DFT results

PdCuBr<sub>4</sub> [C2/m] was studied in HSE06, where its calculated band gap E<sub>g</sub> equals 1.9 eV.
Within HSE06, KNO<sub>2</sub> [Cm] is found to have a calculated band gap E<sub>g</sub> of 4.5 eV.